Simulation summary

Compound; Symmetry; System; Functional; Remark; Result; measured
SrCaTi₂O₆; Fm3̄m, #225; -; MACE-MPA-0+D3(BJ) (machine-learned potential); -; "isotropic shear modulus μ (Hill approximation) 109.9 GPa; VRH-averaged elastic modulus E 275.0 GPa"; -
NiPO₃; C2/m, #12; -; PBE+U; not the ground state; magnetization M 0.40 μB/atom; -
Y5Pb3; P63/mcm; neutral H interstitial, 32-atom cell, Pb-rich; PBEsol; -; E_f -0.80 eV; -
Si₆C₅Ge; P1, #1; V_Si⁰ (site 4 of 6), 36-atom cell, chemical potentials of the pure elements; PBEsol; -; E_f 4.59 eV; -
CdZn₂Se₃; P3m1, #156; Bi_Se (next to 3 Cd and 1 Zn), substitution level 1/12; PBE; doubtful: it includes the strain energy of another functional's geometry; substitution energy 2.66 eV; -
Mg₃SeTe₂; I4̄m2, #119; V_Mg⁰ (next to 2 Se and 2 Te), 30-atom cell, chemical potentials of the pure elements; PBEsol; -; E_f 4.09 eV; -
YCl; R3̄m, #166; 2D slab, 2 monolayers; vdW-DF-C09; -; calculated band gap 0.00 eV; -
ordered Mg₀.₅Zn₀.₅O; P4/mmm, #123; -; MACE-MPA-0 (machine-learned potential); -; average volume per atom 9.9 Å^3/atom; -
IrRh(110); Pmmm, #47; 4.4 Å thin film; MS2; doubtful: it includes the strain energy of another functional's geometry; specific surface energy 2.67 J/m^2; -
TiAu4; I4/m; -; PBEsol; -; E_form -0.33 eV per atom; -
AuAg; -; (11-20) film, about 9 Å thick ({110} on the underlying cubic axes), with Hg for the outermost Ag; PBEsol; -; calculated band gap 0.00 eV; -
Zn₃CdTe₃Se; R3m, #160; -; HSE06@PBE; -; calculated band gap 1.65 eV; -
SiGe; Amm2; Co substituting for Si (next to 4 Ge), under -1.2% of biaxial strain in the (100) plane ({110} on the underlying cubic axes), 1 in 16; rev-vdW-DF2; doubtful: the moment doesn't fit the electron count, so bands are partly filled on this k-mesh; "net magnetic moment of the simulation cell (spin only) 0.659 Bohr magnetons; largest atomic spin magnetic moment 0.476 Bohr magnetons"; -
MnO; -; (110) thin film, approx. thickness 9 Å, Cd instead of the outermost Mn; PBE; -; "DOS within ~0.2 eV of E_F 0.550 states/eV per atom; spin polarization near the Fermi level 77.85 %; largest atomic spin magnetic moment 4.054 Bohr magnetons"; -
orthorhombic PtSi(001); Pnma, #62; 11.9 Å thin film; PBEsol; -; specific surface energy 1.72 J/m^2; -
SnSi4C5; P3m1; neutral C vacancy (site 2 of 5), 40-atom cell, from the pure elements; LDA; doubtful: it includes the strain energy of another functional's geometry; E_f 3.79 eV; -
Li; Im3̄m, #229; -; r2SCAN; -; bulk modulus B_0 13 GPa; bulk modulus 11.6 GPa (isothermal)
AlGaP2; Pmmn; (001) surface, 7.2 Å film; RPBE; doubtful; DOS within ~0.2 eV of E_F 0.256 states/eV per atom; -
W₂Mo₂S₅Se₃; P3m1, #156; V_W⁰ (next to 6 S), 36-atom cell, chemical potentials of the pure elements; LDA; doubtful: it includes the strain energy of another functional's geometry; E_f 5.96 eV; -
In3PAsSb; Cm; (010) surface, 6.5 Å film; PW91; -; calculated band gap 0.47 eV; -
MgNSe₃; R3̄, #148; -; LDA; -; DOS within ~0.2 eV of E_F 0.159 states/eV per atom; -
MoVSeTe₃; P3m1, #156; Sb_Te (site 1 of 3), substitution level 1/12; LDA; doubtful: it includes the strain energy of another functional's geometry; substitution energy 1.09 eV; -
In3GaTe2Se2; Cm; -; PBE+D3(BJ); doubtful: the gap is so narrow that the bands may be inverted; harmonic average of the effective mass of holes over crystal directions 0.121 m_e; -
ordered In₀.₈Al₀.₂As(100); I4̄m2, #119; 4.3 Å thin film; PBEsol; -; specific surface energy 0.50 J/m^2; -
RuNi; -; (101) thin film, around 8 Å thick, {111} surface in the parent cubic setting, substitutional Ag on the outermost Ni sites; r2SCAN; -; work function φ 4.51 eV; -
KTl₂Bi(110); Fm3̄m, #225; 8.6 Å thin film; PET-MAD-S 1.6 (machine-learned potential); -; specific surface energy 0.25 J/m^2; -
ZrSSe; -; V_S⁰ in a sheet, 36-atom cell, chemical potentials of the pure elements; r2SCAN; -; E_f 3.34 eV; -
VPtNi; Imm2, #44; -; PET-OMat-S (machine-learned potential); -; E_form -0.43 eV per atom; -
GeAsSe; Pnna; sheet, 3 layers; LDA; -; VBM depth below vacuum 5.74 eV; -
Sn₆MgZnO₈; P1, #1; -; PBEsol; -; E_form -1.45 eV per atom; -
AgCuMn₂Sb₂; P4̄m2, #115; Se_Sb, substitution level 1/8; PBEsol; -; "DOS within ~0.4 eV of E_F 0.547 states/eV per atom; spin polarization near the Fermi level -1.33 %; net magnetic moment of the simulation cell (spin only) 0.763 Bohr magnetons; largest atomic spin magnetic moment 3.606 Bohr magnetons"; -
Cs₂Pt₃S₄; Fmmm, #69; -; PET-MAD-S 1.6 (machine-learned potential); -; bulk modulus B_0 27 GPa; -